Simulation summary

gallium nitride (GaN), Mn(Ga)–P(N) complex, charge +1, spin 3/2, about Cs symmetry, nucleus: Ga with 4 N at 1.92 to 1.99 Å, 2.92 Å from the atom with the most spin | r2SCAN on HSE06 geometries (remark: the isotropic part lacks core polarization; in a test radical the isotropic part was over 25% off the all-electron value) | A_iso(⁶⁹Ga): 20.7 MHz | dipolar hyperfine coupling T(⁶⁹Ga) (A∥ = A_iso + 2T): 1.19 MHz